thermal ALD of Ti5Si3 on Si/Ti-terminated Ti5Si3(0001) from Ti(N(CH3)2)2Cl2, then SiH3CH3, doses: 10 Pa for 2 s then 100 Pa for 10 s, with 5 s purges | a mean-field microkinetic model on r²SCAN+rVV10//rev-vdW-DF2 (worse than guessing on published processes) (remark: this model missed its lab check; growth from the precursor alone may be false; the model has no sink for the precursor's carbon, so any that stays limits growth; saturation is unsure, as dense layers rebuild the surface; no growth of Ti5Si3, with solid Ti2N favoured; that may be false, as this functional puts deposition too far uphill) | net areal density of Si atoms added per cycle at 100 °C 0.00 atoms/nm² | net areal density of Ti atoms added per cycle at 100 °C 0.00 atoms/nm²